DFT results

Task: estimate the r2SCAN-D4//PBE0-D3(BJ) result for gaseous [NiI2]2 (remark: a ground state's spin is unsure).
Answer: energy of the quintet relative to the singlet 9.5 kJ/mol

Q: What does PBE0-D3(BJ) give for gaseous [Mo(OMe)4]2 (remark: a ground state's spin is unsure)?
A: The energy of the quintet relative to the singlet is 3.0 kJ/mol.